Computed values

## monoclinic HfO2 in P21/c, interstitial H atom paired with an interstitial N atom (H_i–N_i)
HSE06 results
remark: H_i–N_i can rearrange into a lower defect; N_i can rearrange into a lower defect
E_b ((H_i–N_i)^•••• from H_i^• + N_i^•••, energy cost of separating the pair): -0.34 eV
E_b ((H_i–N_i)^••• from H_i^• + N_i^••, energy cost of separating the pair): -0.14 eV
E_b ((H_i–N_i)^•• from H_i^• + N_i^•, energy cost of separating the pair): 0.07 eV
E_b ((H_i–N_i)^× from H_i^• + N_i′, energy cost of separating the pair): 1.00 eV